SrSi/SiGe (110); r2SCAN meta-GGA; interface energy: 0.50 J/m²
Rb$_{2}$S$_{5}$ (001) (P2$_{1}$2$_{1}$2$_{1}$)/PbSe (100) (Fm$\bar{3}$m) interface; r²SCAN+rVV10 with HSE06 band edges; valence offset (film less substrate): -1.25 eV
Pnma PtSi(101) on F-43m SiGe(110); r²SCAN+rVV10; shortest distance across: 2.38 Å; interface dipole: 0.03 eV
HfIr/a-Al$_{2}$O$_{3}$ stack; r²SCAN with HSE06 band edges (remark: a learned potential made the glass; doubtful); hole barrier: 4.278 eV
C$_{49}$-TiSi$_{2}$/AlGaAs$_{2}$ (001); r²SCAN with HSE06 band edges (remark: this method failed a lab check: a barrier's change between two contacts on one III–V crystal; this method failed a lab check: a barrier's change between two nitrides or other such compounds on Si or Ge); electron barrier: 1.09 eV; hole barrier: 0.65 eV
NiAl (111) (Pm$\bar{3}$m) on top of MoTe$_{2}$ (0001) (P6$_{3}$/mmc); r²SCAN+rVV10 with HSE06 band edges (remark: this method failed a lab check: a barrier's change between two metals on one substrate); electron barrier: 0.38 eV; hole barrier: 0.83 eV
Cs$_{2}$SnCl$_{6}$ (100) (Fm$\bar{3}$m)/GeAsSe (001) (Pnna) interface; r²SCAN+rVV10 with HSE06 band edges; valence offset (film less substrate): -0.94 eV; conduction offset (film less substrate): 0.70 eV
amorphous Hf0.7Nb0.3O2.15 on 4H-SiC; r2SCAN meta-GGA (remark: a learned potential made the glass); insulator density: 6.939 g/cm³; insulator's optical permittivity: 4.020
Na (110)/CoO-terminated delafossite-structured PtCoO$_{2}$ (01$\bar{1}$1); r²SCAN+rVV10; spacing: 0.98 Å
β-Al0.5In0.25Ga1.25O3/β-Al0.5Ga1.5O3 on β-Ga2O3(001); a dielectric-dependent hybrid with spin–orbit coupling (remark: this method failed a lab check: barrier for holes); hole barrier from the first layer into the second: 0.028 eV
TiSi (210) (Pnma)/LiOH (001) (P4/nmm) interface; r²SCAN+rVV10 (remark: this method failed a lab check: work of separation); work of separation: 0.46 J/m²
K$_{2}$Te (111) (Fm$\bar{3}$m)/LuNbO$_{4}$ (110) (C2/c) interface; r²SCAN+rVV10 with HSE06 band edges; valence offset (film less substrate): 1.41 eV; conduction offset (film less substrate): -1.01 eV
Y$_{4}$C$_{5}$ (010) (Pbam)/V$_{2}$O$_{5}$ (001) (P2$_{1}$/m) interface; r²SCAN+rVV10; shortest distance across: 2.34 Å; interface dipole: -4.07 eV
VIr on 3C-SiC(110); r2SCAN meta-GGA; interface energy: 2.44 J/m²
KLaTe$_{2}$ (10$\bar{1}$4) (R$\bar{3}$m)/Ba$_{2}$ZnN$_{2}$ (001) (I4/mmm) interface; r²SCAN+rVV10; work of separation: 0.72 J/m²; shortest distance across: 2.19 Å; interface dipole: 1.89 eV
ScPd on β-Ga2O3(001); r2SCAN meta-GGA; interface energy: -2.93 J/m²
C2/m AlNbO4(110) on F-43m CuCl(110); r²SCAN+rVV10 with HSE06 band edges; valence offset (film less substrate): -3.66 eV; conduction offset (film less substrate): -0.91 eV
NiSi2 on AlN(10-10); r2SCAN meta-GGA; interface energy: 1.96 J/m²
CdSiAs$_{2}$ (110) (I$\bar{4}$2d)/Ge (110) (Fd$\bar{3}$m) interface; r²SCAN+rVV10 (remark: not checked against measurements); valence offset (film less substrate): -0.76 eV; conduction offset (film less substrate): -0.01 eV
CuInTe$_{2}$ (103) (I$\bar{4}$2d)/CuGaTe$_{2}$ (103) (I$\bar{4}$2d) interface, coincidence cell 2; r²SCAN+rVV10; work of separation: 1.28 J/m²; shortest distance across: 2.55 Å; interface dipole: -0.26 eV
MgIn/GaN (10$\bar{1}$0); r²SCAN with HSE06 band edges (remark: this method failed its lab check); electron barrier: 0.93 eV; hole barrier: 2.22 eV
Lu$_{5}$Si$_{3}$/AlN (0001); r2SCAN meta-GGA; interface energy: 1.63 J/m²
SrTl (100) (Pm$\bar{3}$m)/Cu$_{2}$CdGeTe$_{4}$ (001) (I$\bar{4}$2m) interface; r²SCAN+rVV10; shortest distance across: 3.23 Å; interface dipole: -1.48 eV
In0.875Al0.125P/In0.5Ga0.5As on InP(001); HSE06 with spin–orbit coupling; electron barrier from the first layer into the second: -0.458 eV; hole barrier from the first layer into the second: -0.463 eV; calculated first layer's gap: 1.573 eV; calculated second layer's gap: 0.652 eV